Simulation summary

| formula | space group | system | method | result |
|---|---|---|---|---|
| SrSnSi2 | No. 123 | at 0.5 gigapascals | MS2 | calculated band gap 0.00 eV |
| ordered Ga0.875Al0.125As | No. 8 | biaxial ε_∥ = -2%, (100) plane | DFT (PBE) | lattice constant a 14.21 Å; lattice constant b 7.988 Å; lattice constant c 6.917 Å; density 4.985 g/cm³; mean distance to the nearest neighbour 2.461 Å; shortest distance from Ga to its first shell of neighbours 2.464 Å |